DFT results

| formula | functional | minimum distance across the interface d_min [Å] | interface dipole barrier [eV] |
|---|---|---|---|
| Fm-3m LaH2(110) on I4mm BaSrTi2O6(100) [perovskite (110)] | r²SCAN+rVV10 | 2.38 | -2.06 |